tetragonal AlPdRh2 (space group I4/mmm, tetragonal) was studied in PBEsol, where its compression modulus equals 224 GPa.
orthorhombic Ga2InAg3Pd3Pt3 (space group Cmm2, orthorhombic) was studied in PET-MAD-S 1.6 (machine-learned potential), where its compression modulus equals 134 GPa.
tetragonal SnLi2MgSe4 (space group I-4, tetragonal) was studied in PET-OMAD-S (machine-learned potential), where its compression modulus equals 31 GPa.
Within PBEsol, Ti3VC2N2 (space group R-3m) is found to have a compression modulus of 294 GPa.
Within HISS, tetragonal GaZn2Pt (space group P4/mmm, tetragonal) is found to have a compression modulus of 127 GPa.
Within SevenNet-l3i5 (machine-learned potential), rhombohedral Pd3Sr2Ge (space group R-3m, rhombohedral) is found to have a compression modulus of 78 GPa.
cubic Mo2VNb (space group F-43m, cubic) was studied in PET-OMAD-S (machine-learned potential), where its compression modulus equals 208 GPa.
Within SevenNet-0 (machine-learned potential), rhombohedral HfZrPb2O6 (space group R3m, rhombohedral) is found to have a compression modulus of 121 GPa.